Computed values

- gaseous Se(NH2)(NHtBu), name: amido(tert-butylamido)selenium: ωB97M-V//ωB97X-D3(BJ) Se 4p share of the orbital emptied by vertical ionization 85 %, N 2p share of the orbital emptied by vertical ionization 7 %, root-mean-square radius of the orbital emptied by vertical ionization 1.6 Å